First-principles data

Within r2SCAN meta-GGA, the (101) face of tetragonal Cu2NiTi (space group P4/nmm, No. 129) (8.8 Å film) is found to have a mean distance to the nearest neighbour of 2.431 Å, a distance between the film's outermost nuclei of 7.768 Å and a shortest distance between two atoms of 2.350 Å.

Within DFT (PBEsol), the (001) face of cubic Ga12Mg (space group Im-3, No. 204) (3.9 Å film) is found to have a mean distance to the nearest neighbour of 2.724 Å, a distance between the film's outermost nuclei of 2.820 Å and a shortest distance between two atoms of 2.593 Å.

Within DFT (PBEsol), a thin film exposing the (0001) face of Ni6Sc2Si (about 11 Å thick (on the ordered crystal's own axes), with Pt for the outermost Ni) is found to have a mean distance to the nearest neighbour of 2.397 Å, a height between the outermost atoms of 9.059 Å and a distance from a replaced site to the nearest atom of the rest of the film of 2.427 Å.

The (010) face of monoclinic Al2Ga3NP4 (space group Cm, No. 8) (7.5 Å film) was studied in HSE06 hybrid DFT, where its mean distance to the nearest neighbour equals 2.150 Å, its distance between the film's outermost nuclei equals 6.240 Å and its shortest distance between two atoms equals 1.801 Å.

The (100) face of tetragonal Pb5SSe3Te (space group I4mm, No. 107) (8.7 Å film) was studied in HSE06 hybrid DFT, where its mean distance to the nearest neighbour equals 2.849 Å, its distance between the film's outermost nuclei equals 8.177 Å and its shortest distance between two atoms equals 2.714 Å.

A thin film exposing the (10-10) face of InRuLa3 (about 13 Å thick (on the ordered crystal's own axes), with Lu for the outermost La) was studied in DFT (PBEsol), where its mean distance to the nearest neighbour equals 2.868 Å, its height between the outermost atoms equals 10.84 Å and its distance from a replaced site to the nearest atom of the rest of the film equals 2.587 Å.

Within DFT (PBEsol), a thin film exposing the (001) face of Mo2V6Nb (about 9 Å thick (on the ordered crystal's own axes), with Ta for the outermost V) is found to have a mean distance to the nearest neighbour of 2.582 Å, a height between the outermost atoms of 7.745 Å and a distance from a replaced site to the nearest atom of the rest of the film of 2.583 Å.

Within DFT (PBEsol), the (11-20) face of hexagonal SnAuLa (space group P6_3mc, No. 186) (9.5 Å film) is found to have a mean distance to the nearest neighbour of 2.859 Å, a distance between the film's outermost nuclei of 7.487 Å and a shortest distance between two atoms of 2.799 Å.

The (10-10) face of hexagonal BiGa3 (space group P6_3/mmc, No. 194) (5.7 Å film) was studied in DFT (PBEsol), where its mean distance to the nearest neighbour equals 2.899 Å, its distance between the film's outermost nuclei equals 3.724 Å and its shortest distance between two atoms equals 2.865 Å.

Within r2SCAN meta-GGA, the (10-10) face of hexagonal Ga3IrMg3Ge2 (space group P-62m, No. 189) (5.9 Å film) is found to have a mean distance to the nearest neighbour of 2.616 Å, a distance between the film's outermost nuclei of 4.512 Å and a shortest distance between two atoms of 2.555 Å.

Within HSE06 hybrid DFT, the (010) face of monoclinic GaIn3PAs3 (space group Cm, No. 8) (4.2 Å film) is found to have a mean distance to the nearest neighbour of 2.464 Å, a distance between the film's outermost nuclei of 2.990 Å and a shortest distance between two atoms of 2.339 Å.

Within HSE06 hybrid DFT, the (001) face of monoclinic FeTeO3F (space group P2_1/c, No. 14) (18.5 Å film) (remark: not the ground state) is found to have a mean distance to the nearest neighbour of 1.890 Å, a distance between the film's outermost nuclei of 16.91 Å and a shortest distance between two atoms of 1.851 Å.